Calculated properties

SeO2 (selenious anhydride) (space group Pmc2_1) was studied in DFT-r2SCAN, where its hydrostatic charge constant (d_h) equals 26.1 pC/N, its minimum principal strain per unit electric field along the polar axis equals 1.7 pC/N, its max. piezoelectric shear coefficient d_shear equals 96.8 pC/N and its maximum thickness-shear mode (TSM) coupling k² equals 34.5 %.
Within DFT-r2SCAN, Ba3Ga3Si2AsO14 (space group P321) is found to have a hydrostatic charge constant (d_h) of 0.0 pC/N, a max. piezoelectric shear coefficient d_shear of 10.7 pC/N and a maximum thickness-shear mode (TSM) coupling k² of 5.2 %.
Within DFT-r2SCAN, ε-VO(PO4) (space group Cc) is found to have a hydrostatic charge constant (d_h) of 15.3 pC/N, a max. piezoelectric shear coefficient d_shear of 17.8 pC/N and a maximum thickness-shear mode (TSM) coupling k² of 13.7 %.
Na3VO4 (space group Pmn21) was studied in DFT-r2SCAN, where its hydrostatic charge constant (d_h) equals 3.5 pC/N, its minimum principal strain per unit electric field along the polar axis equals -11.1 pC/N, its max. piezoelectric shear coefficient d_shear equals 27.6 pC/N and its maximum thickness-shear mode (TSM) coupling k² equals 21.2 %.
Within DFT-r2SCAN, BaZn2O3 (space group Cmc21) is found to have a hydrostatic charge constant (d_h) of 3.7 pC/N, a minimum principal strain per unit electric field along the polar axis of -6.0 pC/N, a max. piezoelectric shear coefficient d_shear of 27.1 pC/N and a maximum thickness-shear mode (TSM) coupling k² of 14.0 %.
BaZnO2 (space group P3121) was studied in r²SCAN+rVV10, where its hydrostatic charge constant (d_h) equals 0.0 pC/N, its max. piezoelectric shear coefficient d_shear equals 23.6 pC/N and its maximum thickness-shear mode (TSM) coupling k² equals 13.7 %.
Within DFT-r2SCAN, K3MoO3F3 (space group R3) is found to have a hydrostatic charge constant (d_h) of 10.8 pC/N, a minimum principal strain per unit electric field along the polar axis of -4.1 pC/N, a max. piezoelectric shear coefficient d_shear of 19.7 pC/N and a maximum thickness-shear mode (TSM) coupling k² of 7.3 %.
Within DFT-r2SCAN, natrolite (Na2Al2Si3O10·2H2O) is found to have a hydrostatic charge constant (d_h) of 0.2 pC/N, a minimum principal strain per unit electric field along the polar axis of -3.0 pC/N, a max. piezoelectric shear coefficient d_shear of 9.3 pC/N and a maximum thickness-shear mode (TSM) coupling k² of 6.0 %.
Within DFT-r2SCAN, Sm3NbO7 (space group Ama2) is found to have a hydrostatic charge constant (d_h) of 25.5 pC/N, a minimum principal strain per unit electric field along the polar axis of -8.1 pC/N, a max. piezoelectric shear coefficient d_shear of 34.2 pC/N and a maximum thickness-shear mode (TSM) coupling k² of 15.5 %.
Li2ZnCl4 (lithium zinc chloride) (space group I-42m) was studied in r²SCAN+rVV10, where its hydrostatic charge constant (d_h) equals 0.0 pC/N, its max. piezoelectric shear coefficient d_shear equals 23.8 pC/N and its maximum thickness-shear mode (TSM) coupling k² equals 8.8 %.
NaSbF6 (sodium antimony hexafluoride) (space group P312) was studied in DFT-r2SCAN, where its hydrostatic charge constant (d_h) equals 0.0 pC/N, its max. piezoelectric shear coefficient d_shear equals 15.5 pC/N and its maximum thickness-shear mode (TSM) coupling k² equals 4.3 %.
Within DFT-r2SCAN, Be2TiO4 (space group P2_12_12) is found to have a hydrostatic charge constant (d_h) of 0.0 pC/N, a max. piezoelectric shear coefficient d_shear of 23.5 pC/N and a maximum thickness-shear mode (TSM) coupling k² of 9.3 %.